We ran HSEsol on YAG (yttrium aluminium garnet) [Ia3̄d] (remark: the highest of several) and found that its LO phonon at Γ is 874 cm⁻¹.
When tausonite (strontium titanium trioxide) is calculated with r²SCANh (remark: the highest of several), the LO phonon at Γ is 787 cm⁻¹.
When scheelite-type BaWO4 [I41/a] is calculated with DFT (PBE) (remark: the highest of several in any direction), the LO phonon at Γ is 868 cm⁻¹.
We ran B3LYP on orthorhombic strontium bismuth niobium oxide (remark: the highest of several in any direction) and found that its LO phonon at Γ is 875 cm⁻¹.
When LiNiPO4 [Pnma] is calculated with hybrid DFT (HSE06) (remark: the highest of several in any direction), the LO phonon at Γ is 1194 cm⁻¹.
We ran DFT (PBE) on rhombohedral Bi2Te3 [R-3m] (remark: the highest of several in any direction) and found that its LO phonon at Γ is 135 cm⁻¹.
When wurtzite beryllium monoxide [P6₃mc] is calculated with DFT (PBEsol) (remark: the highest of several in any direction), the LO phonon at Γ is 1083 cm⁻¹. Experimentally, BeO (P63mc) has a zone-centre LO phonon of 1085 cm⁻¹ (wurtzite, single crystal, A1).
We ran DFT-LDA on scheelite-type calcium molybdenum oxide [I4₁/a] (remark: the highest of several in any direction) and found that its LO phonon at Γ is 915 cm⁻¹.
When rock salt lanthanum monosulphide is calculated with r²SCAN+rVV10 (remark: the same as its TO mode, since it is a metal in this method), the LO phonon at Γ is 264 cm⁻¹.
We ran revPBE+D3 on layered lithium cobalt dioxide (remark: the highest of several in any direction) and found that its LO phonon at Γ is 642 cm⁻¹.
When rutile ZnF2 [P42/mnm] is calculated with B3LYP (remark: the highest of several in any direction), the LO phonon at Γ is 483 cm⁻¹.
When delafossite LaCuO2 [R-3m] is calculated with r²SCANh (remark: the highest of several in any direction), the LO phonon at Γ is 709 cm⁻¹.